Computed values

crystal & symmetry & case & functional & remark & result \\
\hline
IrPtSi$_2$ & P2$_1$/c, monoclinic & superlattice period 2 + 2 & MACE-MPA-0 (machine-learned potential) & - & volume per atom 14.9 Å³ per atom \\
Ta$_2$MoFe & P4/mmm, tetragonal & - & r2SCAN meta-GGA & - & ΔH$_f$ -0.10 eV per atom \\
LaRhPdBiAs & P4/nmm & - & r2SCAN meta-GGA & - & volume per atom 21.6 Å³ per atom \\
SrGeN & P4/nmm, tetragonal & - & DFT (PBEsol) & - & ΔH$_f$ -0.66 eV per atom \\
Ta$_2$Nb$_2$Mn$_3$Fe & Pmm2, orthorhombic & superlattice period 2 + 2 & r2SCAN meta-GGA & doubtful: it includes the strain energy of another functional's geometry & ΔH$_f$ -0.02 eV per atom \\
ordered KZr$_{0.5}$Ti$_{0.5}$O$_3$ & Cm, monoclinic & superlattice period 1 + 1 & r2SCAN meta-GGA & doubtful & harmonic average of the effective mass of holes over crystal directions 4.701 m_0 \\
CaCoAuSi2 & I-4m2 & - & HSE06 hybrid DFT & - & density of states within about 0.4 eV of the Fermi energy 0.285 states/eV per atom; spin polarisation in the vicinity of the Fermi level -9.82 %; maximum spin magnetic moment on a single atom 1.949 μB \\
Fe3Ni & C2/m & - & DFT-LDA & - & magnetic moment per atom 1.41 μB/atom \\